Simulation summary

- Na₂DyCl₅ (Pnma, #62): r²SCAN+rVV10 (remark: 4f levels left out) theoretical band-gap energy 5.2 eV
- AlSe (P6₃/mmc, #194): HSE06 hybrid DFT theoretical band-gap energy 1.8 eV
- YHfGa₆ (P4/mmm, #123): rev-vdW-DF2 theoretical band-gap energy 0.0 eV
- Sm₃MnAlS₇ (P6₃, #173): HSE06 hybrid DFT (remark: 4f levels left out) theoretical band-gap energy 2.8 eV